According to r2SCAN with HSE06 band edges, Li on Si's site in 3C-SiC [F-43m] (remark: such peaks were too low in GaN) has an emission peak if radiative (hole capture at charge -1) of 1.06 eV.
At the r2SCAN with HSE06 band edges level, P on O's site in rhombohedral YOF [R-3m] (remark: such peaks were too low in GaN; this method missed its lab check on levels) shows an emission peak if radiative (electron capture at charge 0) of 2.38 eV.
According to r2SCAN with HSE06 band edges + a polaron self-interaction correction, an Al-on-Ti substitution (Al_Ti) in tetragonal perovskite barium titanate (remark: the perfect host is probably unstable at 0 K; a charge may not be stable; such peaks were too low in GaN; this method missed its lab check on levels) has an emission peak if radiative (electron capture at charge 0) of 1.80 eV.
According to r2SCAN+rVV10 with HSE06 band edges, Cr on Ga's site in zinc-blende GaSb [F-43m] (remark: an unsure finite-size correction; such peaks were too low in GaN; this method missed its lab check on levels) has an emission peak if radiative (hole capture at charge -1) of 0.37 eV.